First-principles data

intermetallic PtAl2 (space group No. 225), Zn_Al center, rich limits set by the pure elements or spontaneous vacancies, ignoring other compounds by RPBE on r2SCAN geometries (remark: not checked against measurements) -> solution energy of Zn under Pt-rich conditions, relative to bulk Zn -0.56 eV, solution energy of Zn under Al-rich conditions, relative to bulk Zn 0.76 eV
one Sn interstitial in carbon-doped oxide (SiCOH) with a methyl-to-Si ratio of 1/3, charge 0, mean over cells' lowest sites by PBEsol on r2SCAN geometries (remark: not checked against measurements; the glass is a bond-switching model) -> heat of solution relative to bulk Sn 2.41 eV, formation energy with μ_Sn set to the energy of an isolated Sn atom -1.16 eV
interstitially incorporated Ir in amorphous CaMgSi2O6, charge +1, Fermi level at mid-gap, mean over cells' lowest sites by DFT-r2SCAN (remark: not checked against measurements; a learned potential made the glass) -> heat of solution relative to bulk Ir 3.82 eV, formation energy with μ_Ir set to the energy of an isolated Ir atom -3.28 eV
titanium silicide TiSi2 (space group No. 63), Zn_Si center, the lowest of the inequivalent sites by PBEsol on r2SCAN geometries (remark: not checked against measurements) -> dissolution energy of Zn with elemental bulk Zn and Si as reference states 0.25 eV
palladium silicide Pd2Si (space group No. 189), K_Pd center, the lowest of the inequivalent sites by DFT-r2SCAN (remark: not checked against measurements) -> dissolution energy of K with elemental bulk K and Pd as reference states 2.51 eV
vanadium nitride VN (space group No. 187), Na_i center by optB86b-vdW on r2SCAN geometries (remark: not checked against measurements; a structure wasn't relaxed in its final electronic state) -> dissolution energy of Na, referenced to bulk Na 11.50 eV
intermetallic RuTi (space group No. 221), Zn_Ti center, rich limits set by the pure elements or spontaneous vacancies, ignoring other compounds by PBEsol on r2SCAN geometries (remark: not checked against measurements; may not be converged with the cell's size) -> solution energy of Zn under Ru-rich conditions, relative to bulk Zn -0.65 eV, solution energy of Zn under Ti-rich conditions, relative to bulk Zn 0.86 eV
non-crystalline ZrSiO4, one Kr atom, at one cell's lowest site, centred 1.82 Å from the nearest atom of the undisturbed glass, closest contact Kr to O 2.80 Å by r2SCAN on r2SCAN+rVV10 geometries (remark: not checked against measurements; a learned potential made the glass; bonds of the glass change) -> dissolution energy (referenced to the free gas, negative if favorable) 0.87 eV
tantalum aluminum carbide Ta2AlC (space group No. 194), Mg_i center by RPBE on r2SCAN geometries (remark: not checked against measurements; it pushes an atom of Al off its site) -> dissolution energy of Mg, referenced to bulk Mg 2.94 eV
Os (space group No. 194), Ga_Os center by optB86b-vdW on r2SCAN geometries (remark: not checked against measurements) -> dissolution energy of Ga, referenced to bulk Ga 0.87 eV
ruthenium silicide RuSi (space group No. 221), Sb_i center by DFT-r2SCAN (remark: not checked against measurements; it pushes an atom of Si off its site) -> dissolution energy of Sb, referenced to bulk Sb 9.36 eV
non-crystalline GeSe2, one CO2 molecule, at one cell's lowest site, centred 3.47 Å from the nearest atom of the undisturbed glass, closest contact O to Se 3.31 Å by r2SCAN+rVV10 (remark: not checked against measurements; a learned potential made the glass) -> dissolution energy (referenced to the free gas, negative if favorable) -0.48 eV, E_sol(with ZPE) − E_sol(without ZPE) 0.01 eV
TaN (space group P-6m2), Rh on Ta's site by optB86b-vdW on r2SCAN geometries (remark: not checked against measurements) -> dissolution energy of Rh with elemental bulk Rh and Ta as reference states 3.62 eV
non-crystalline Y2Si2O7, one He atom, at one cell's lowest site, centred 2.57 Å from the nearest atom of the undisturbed glass, closest contact He to O 2.60 Å by rev-vdW-DF2 on r2SCAN+rVV10 geometries (remark: not checked against measurements; a learned potential made the glass) -> dissolution energy (referenced to the free gas, negative if favorable) 0.04 eV
AuAl2 (space group Fm-3m), Ge on Au's site, rich limits set by the pure elements or spontaneous vacancies, ignoring other compounds by optB86b-vdW on r2SCAN geometries (remark: not checked against measurements) -> solution energy of Ge under Au-rich conditions, relative to bulk Ge 1.45 eV, solution energy of Ge under Al-rich conditions, relative to bulk Ge 0.12 eV
ZrSi2 (space group Cmcm), Pt on Si's site, the lowest of the inequivalent sites, rich limits set by the pure elements or spontaneous vacancies, ignoring other compounds by PBEsol on r2SCAN geometries (remark: not checked against measurements) -> solution energy of Pt under Zr-rich conditions, relative to bulk Pt -1.96 eV, solution energy of Pt under Si-rich conditions, relative to bulk Pt -0.82 eV
interstitially incorporated Sb in amorphous La2O3, charge +1, Fermi level at mid-gap, mean over cells' lowest sites by DFT-r2SCAN (remark: not checked against measurements; a learned potential made the glass; the glass settled further in some cells) -> heat of solution relative to bulk Sb 0.26 eV, formation energy with μ_Sb set to the energy of an isolated Sb atom -2.28 eV
an extra Ta atom in amorphous SiO2, charge +2, Fermi level at mid-gap, mean over cells' lowest sites by HSE06 on r2SCAN geometries (remark: not checked against measurements; a learned potential made the glass) -> formation energy with μ_Ta set to the energy of an isolated Ta atom -3.62 eV
interstitially incorporated Sb in amorphous Ta50Si20N30, relaxed from the largest voids, mean over sites by RPBE on r2SCAN geometries (remark: not checked against measurements; a learned potential made the glass; an estimate, as the glass settled further at some sites) -> heat of solution relative to bulk Sb 1.80 eV
tantalum nitride Ta4N5 (space group No. 87), Y_Ta center, rich limits set by the pure elements or spontaneous vacancies, ignoring other compounds by optB86b-vdW on r2SCAN geometries (remark: not checked against measurements) -> solution energy of Y under Ta-rich conditions, relative to bulk Y -0.29 eV, solution energy of Y under N-rich conditions, relative to bulk Y -2.85 eV
HfN (space group Fm-3m), interstitial Ir by PBEsol on r2SCAN geometries (remark: not checked against measurements; it pushes an atom of N off its site) -> dissolution energy of Ir, referenced to bulk Ir 9.42 eV
interstitially incorporated La in amorphous In2O3, charge +3, Fermi level at mid-gap, mean over cells' lowest sites by DFT-r2SCAN (remark: not checked against measurements; a learned potential made the glass) -> heat of solution relative to bulk La -8.37 eV, formation energy with μ_La set to the energy of an isolated La atom -12.30 eV
interstitial metal impurity, Ir, in hydrogenated amorphous Si with 10 at.% H, charge -1, Fermi level at mid-gap, mean over cells' lowest sites by DFT-r2SCAN (remark: not checked against measurements; a learned potential made the glass; the glass settled further in some cells) -> heat of solution relative to bulk Ir -1.13 eV, formation energy with μ_Ir set to the energy of an isolated Ir atom -8.24 eV
interstitially incorporated Ir in amorphous ZnSnO3, charge +3, Fermi level at mid-gap, mean over cells' lowest sites by DD-PBE0 on r2SCAN geometries (remark: not checked against measurements; a learned potential made the glass) -> formation energy with μ_Ir set to the energy of an isolated Ir atom -6.99 eV
niobium silicide NbSi2 (space group No. 180), Zr_Nb center by optB86b-vdW on r2SCAN geometries (remark: not checked against measurements) -> dissolution energy of Zr with elemental bulk Zr and Nb as reference states 0.02 eV
V2N (space group P-31m), Na on V's site by RPBE on r2SCAN geometries (remark: not checked against measurements) -> dissolution energy of Na with elemental bulk Na and V as reference states 3.44 eV
extra cobalt atom in amorphous SiOₓ where x = 1.5, charge +1, Fermi level at mid-gap, mean over cells' lowest sites by PBEsol on r2SCAN geometries (remark: not checked against measurements; the glass is a bond-switching model; this method may prefer other sites) -> heat of solution relative to bulk Co 2.81 eV, formation energy with μ_Co set to the energy of an isolated Co atom -3.01 eV
an extra W atom in hydrogenated amorphous silicon nitride (SiN:H) with 20% H, charge +2, Fermi level at mid-gap, mean over cells' lowest sites by r2SCAN+rVV10 on r2SCAN geometries (remark: not checked against measurements; the glass is a bond-switching model; the glass settled further in some cells) -> heat of solution relative to bulk W 4.29 eV, formation energy with μ_W set to the energy of an isolated W atom -4.06 eV
TiTaN2 (space group I41/amd), interstitial Re, an ordered alloy by RPBE on r2SCAN geometries (remark: not checked against measurements) -> dissolution energy of Re, referenced to bulk Re 8.64 eV
interstitially incorporated Ge in amorphous W39Si23N38, relaxed from the largest voids, mean over sites by DFT-r2SCAN (remark: not checked against measurements; a learned potential made the glass; the glass settled further at some sites) -> heat of solution relative to bulk Ge 0.97 eV
titanium aluminum nitride TiAlN2 (space group No. 141), P bound to the N vacancy, P next to 3 Al and 3 Ti, including the vacancy's formation, P taken from P2 gas, removed N referred to the pure element by DFT-r2SCAN (remark: not checked against measurements) -> energy of solution ΔE_sol (ZPE not included) 4.49 eV, solution energy E_sol including zero-point energy 4.55 eV
niobium nitride Nb4N3 (space group No. 139), vanadium interstitial by RPBE on r2SCAN geometries (remark: not checked against measurements) -> dissolution energy of V, referenced to bulk V 4.99 eV